First-principles data

With rev-vdW-DF2, we obtain for dissociation of adsorbed NbI₃ into NbI₂* and I* on Si-terminated NbSi₂(101̄2) a Nb–I distance in the transition state, breaking bond of 3.44 Å, an absolute value of the transition-state imaginary frequency, frozen slab of 51 cm^-1, a total net Bader charge of the adsorbed species in the TS geometry of -0.22 e and a zero-point energy correction to the forward activation energy of -0.01 eV.